Within HSE06, a regular Si-Si bond with added OH near the interface of Si4O5N2 on Si(001) (z = 1.0 Å into Si, with z = 0 at interface 1) (remark: one site in one model; the defect moves or rebonds away from this site) is found to have a net spin moment (charge state -1) of 0.00 μB.
Within RPBE on rescaled r²SCAN geometries, the F-O pair (F off-centre on a vacant Al site and interstitial O) in Al (Fm-3m) (108-site supercell, 2.66 Å apart, sharing 1 host neighbour, F beside 3 Al, O beside 4 Al) (remark: not checked against measurements; may include binding to the vacancy beside F; the interaction reaches far, so further shells and periodic images may matter) is found to have a binding energy (positive if they attract) of 0.216 eV.
Within r²SCAN+rVV10, 4H-SiC(0001), with one H on each top Si atom, after replacing 9.2 H per nm² by Br (0.98 nm² cell) (remark: a rebuilt layer, which a real surface needn't reach; on the hexagonally stacked one of this polytype's two terraces; this method missed its lab check on level shifts) is found to have a highest occupied level of the slab's upper half (relative to vacuum) of -5.27 eV and a lowest unoccupied level of the slab's upper half (relative to vacuum) of -4.02 eV.
Within HSE06, a substitutional rhenium impurity at the zinc site in ordered ZnSe0.25S0.75 (P-43m) (atomically ordered alloy, each species in equilibrium with its pure elemental phase) (remark: a hybrid suits this metal reservoir poorly; not checked against measurements) is found to have a formation energy with Fermi level at valence band top (charge -1) of 7.49 eV.
Within transition-state theory with Eckart tunneling on ωB97M-V//ωB97X-D3(BJ), the vapor-phase conversion of PtF6 to Pt(CH3N(CH3)NH)F5 by protonolysis with (CH3)2NNH2 (byproduct HF) (remark: this method missed its lab check on rates; in ωB97M-V at 300 °C it's limited by collisions, so only an upper bound; one step's saddle wasn't found in DFT; needs a change of spin, so may be far slower; overstated, as the saddle lies below the reactants; a path in another spin may be far faster; strong spin-orbit coupling is left out) is found to have a log10 of the rate constant in cm³ molecule⁻¹ s⁻¹ (100 °C, singlet path, high-pressure limit) of -9.5, a log10 of the rate constant in cm³ molecule⁻¹ s⁻¹ (200 °C, singlet path, high-pressure limit) of -9.5, a log10 of the rate constant in cm³ molecule⁻¹ s⁻¹ (300 °C, singlet path, high-pressure limit) of -9.4 and a log10 of the rate constant in cm³ molecule⁻¹ s⁻¹ (400 °C, singlet path, high-pressure limit) of -9.4.
the reactant complex (RC) for the ligand-exchange reaction RuHF4 + AlH3 → RuH2F3 + AlH2F in the gas phase (on the quartet potential energy surface) was studied in ωB97X-V, where its Ru-F distance (bond that the reaction breaks) equals 2.06 Å, its Ru-F Mayer bond order (bond that the reaction breaks) equals 0.34, its Al-H distance (bond that the reaction breaks) equals 1.67 Å, its Al-H Mayer bond order (bond that the reaction breaks) equals 0.70, its Ru-H distance (bond that the reaction forms) equals 3.93 Å and its Ru-H Mayer bond order (bond that the reaction forms) equals 0.00.
The band of the rock of CH3 bonded to C (mixed with the C-C stretch of CH2 bonded to C and Si; wag of CH2 bonded to C and Si; one mode per cell) at the reacting site after the step O-H* + Si(nPr)Cl3 → O-Si(nPr)Cl2* + HCl on amorphous SiO2 with 4.1 OH per nm² (1.5 nm² cell) was studied in rev-vdW-DF2 (remark: not checked against measurements; one small patch, and a learned potential made the glass; the product may have lower forms), where its infrared intensity (per cell, field normal to the surface) equals 1.5 km/mol.
Within PBEsol on r²SCAN+rVV10 geometries, an unsupported (101) nanosheet comprising 8 cationic layers of orthorhombic Pca21-Hf0.5Zr0.5O2 (polarization along c, alternating Hf and Zr planes, 3 O per 37 Å² cell on each surface replaced by 2 F each) (remark: not checked against measurements; includes the effect of the field from its faces' net charge; the bare film is only metastable; it may have no barrier to the lower form; only metastable) is found to have an energy change from the bare film (per O replaced by 2 F, taking up HF and giving off H2O, negative if favorable) of -2.002 eV.
An O atom (neighbours Ga at 1.82 Å (which has 4 O), Zn at 1.94 Å (4 O), Zn at 1.96 Å (4 O)) in InGaZnO4 (amorphous, low density, 5.24 g/cm³) (pristine structure from quench run 7, 1 eV line broadening, absolute energy scale set by the measured peak of ZnO) was studied in r²SCAN with half a core hole (remark: such values missed their lab check; a learned potential made the glass), where its onset of the O K-edge absorption (where the cross-section reaches 0.25 Mb) equals 532.32 eV, its centroid of the O K-edge absorption (over 528 to 548 eV) equals 538.92 eV, its peak energy of the O K-edge absorption (1st of 2 peaks) equals 538.1 eV and its peak energy of the O K-edge absorption (2nd of 2 peaks) equals 545.3 eV.
The band of the O-H stretch of hydrogen-bonded OH bonded to two Hf (the 2nd highest in wavenumber of 3 such; one mode per cell) at the reacting site after the step O-H* + TiCl4 → O-TiCl3* + HCl on hydroxylated m-HfO2(-111) (2.3 terminal OH and 2.3 μ-OH per nm²) (cell covering 1.3 square nanometres) was studied in PBEsol (remark: such values missed their lab check in r2SCAN+rVV10; the product may have lower forms), where its harmonic wavenumber equals 2791 cm-1.
Within ωB97X-D3(BJ), the gas-phase abstraction Rh(EtCp)(chd) + F → Rh(cyclo[C(CHCH3)CHCHCHCH])(chd) + HF (chd: 1,3-cyclohexadiene) is found to have a Hirshfeld charge on the Rh in the first product of 0.33 e, a F-H distance (new bond in the second product) of 0.93 Å, a F-H Mayer bond order (new bond in the second product) of 0.97 and a Hirshfeld charge on the F in the second product of -0.22 e.
A defect pair of a substitutional silicon impurity at the aluminum site and a substitutional oxygen impurity at the nitrogen site in wurtzite AlN (P63mc) (spin-1/2 center with charge -1, near-Cs symmetry) was studied in DD-PBE0 on HSE06 geometries, where its net spin on all the Al atoms equals 0.42 electrons, its net spin on all the N atoms equals 0.30 electrons, its net spin on all the O atoms equals 0.02 electrons and its net spin on all the Si atoms equals 0.26 electrons.
Within PW6B95-D3(BJ)//ωB97X-D3(BJ), the reactant complex of the gas-phase ligand exchange Pt(acac)2 + AlI3 → Pt(acac)I + Al(acac)I2 (singlet; acac: acetylacetonate) (remark: not checked against measurements) is found to have an enthalpy at 298 K relative to the separated reactants of -114.1 kJ/mol.
Within ωB97M-V/C-PCM//B3LYP-D4, Hf-O bond breaking by H3PO4(aq) in HfO2 modeled as a Hf(OH)3-OHf(OH)3 cluster (1 additional explicit water molecule(s), 1 M etchant, pathway starting with coordination of the new group to the metal) (remark: this method missed its lab check; the metal has fewer neighbors than in many solids, so may react far more easily than its film; the metal may hold too few waters; ωB97M-V's barriers on metals are below measured ones; forms with a further bridge, which can be much lower, were left out) is found to have a Gibbs energy barrier at 25 °C (largest rise from the reactants or any minimum reached first, even off the path) of 86.5 kJ/mol and a log10 of the Eyring rate per bond in s⁻¹ (25 °C, 1 mol/L of etchant) of -2.4.
Within RPBE//rev-vdW-DF2, the reaction Ti(N(CH3)2)3Cp(g) + 2 SiH4(g) → TiSi2(s) + CpH(g) + 3 CH3NCH2(g) + 5 H2(g) (remark: this method missed its lab check, putting depositions too far uphill) is found to have an electronic reaction energy of 3.06 eV, a reaction free energy with each gas at 1 bar (200 °C) of -1.38 eV, a reaction free energy with each gas at 1 bar (300 °C) of -2.18 eV and a reaction free energy with each gas at 1 bar (400 °C) of -2.99 eV.
aqueous oxidation of a corner SiF-Si linkage in an H-terminated 10-atom Si cluster that represents the (111) surface, by H2O2 in the presence of HCl (+3 explicit H2O, [preassociated etchant] = 1 M, stepwise oxidation) was studied in LC-ωPBE-D3(BJ)/SMD//B3LYP-D4 (remark: this method missed its lab check), where its Gibbs energy barrier at 25 °C (largest rise from the reactants or any minimum reached first) equals 117.5 kJ/mol and its log10 of the Eyring rate per bond in s⁻¹ (25 °C, 1 mol/L of preassociated etchant) equals -7.8.
A substitutional chromium impurity at the ruthenium site in TiRu (Pm-3m) was studied in r2SCAN, where its Bader charge of Cr equals -0.49 e, its magnetic moment of Cr equals 0 μB, its relaxation volume equals -1.6 Å³, its shortest Cr-Ti distance equals 2.61 Å and its shortest Cr-Ru distance equals 3.07 Å.
V_O in amorphous Sn-Zn-O (Sn:Zn = 1:2 at. ratio) (averaged over 6 sites whose O site has 2 Sn and 1 Zn neighbours) was studied in HSE06 (remark: a learned potential made the glass; not checked against measurements; the RPA puts such levels lower in energy; some of its traps are shallow in r2SCAN, and may ionise in a larger cell), where its transition level below conduction band (+2/0, with both charges kept at one site) equals 0.35 eV.
Within LAK on r²SCAN geometries, SiGe (F-43m) with O on 3.12% of the Ge sites (7.3×10²⁰ cm⁻³) (ordered alloy, periodic array of neutral dopants, at the undoped r2SCAN lattice, site symmetry mm2, no spin-orbit coupling) (remark: not checked against measurements) is found to have a dopant scattering potential for electrons (rms matrix element times cell volume, between states 0.57 Å⁻¹ apart and 0.04 eV from the band edge) of 13 eV Å³.
Within HSE06, V_Si + H near the SiO2/4H-SiC interface (polar faces) (interface 1 (SiO2 on the silicon face, (0001), of 4H-SiC), 0.7 Å into the 4H-SiC) (remark: one site in one model; the defect moves or rebonds away from this site; includes a wider rearrangement of the stack; a broken-symmetry spin state; not checked against measurements) is found to have a binding energy (positive if bound) relative to a free H atom (charge +1 before and after) of 1.75 eV.
the reaction Hf(NH3)(Cp)* → Hf(NH2)(Cp)* + H* on Hf/N-terminated HfN(100) was studied in RPBE//rev-vdW-DF2 (remark: this method puts whole depositions too far uphill), where its reaction energy (each species adsorbed separately) equals -1.91 eV.
An ordered monolayer of the carboxylic acid C3H6O2 (R-COOH → RCOO* + ½ H2, R = ethyl) on clean Pt(111) (molecules packed at 5 per nm², 1 to a cell) was studied in optB88-vdW on rev-vdW-DF2 geometries (remark: not checked against measurements), where its reaction energy per molecule (from the uncoated surface and the gas, negative if favourable) equals -0.58 eV.
Within HSE06, interstitial H near the interface of amorphous Al2O3 on bixbyite In2O3(001) (2.1 Å into the amorphous Al2O3 from interface 1, bonded to 1 O at charge +1, bonded to 1 Al at charge -1) (remark: one site in one model; one charge is only metastable; this method missed its lab check) is found to have a transition level above valence band of bixbyite In2O3 (+1/-1) of 4.23 eV, a transition level below conduction band of bixbyite In2O3 (+1/-1) of -1.63 eV, a transition level above valence band of amorphous Al2O3 (+1/-1) of 4.32 eV and a transition level below conduction band of amorphous Al2O3 (+1/-1) of 1.12 eV.
an In dangling bond (backed by two P and one O) near the interface of Al2O3 on In-terminated InP(001) (0.5 Å into the InP from interface 1, the upper cation-terminated (001) face of InP against Al2O3, total charge 0, reaction: In• + HCl → In-Cl + H) was studied in r2SCAN (remark: one path at one site in one model; the released atom ends up bonded, not free; a higher saddle may be missing; not checked against measurements), where its energy of the transition state relative to the neutral dangling bond alone and HCl in the gas equals 0.44 eV.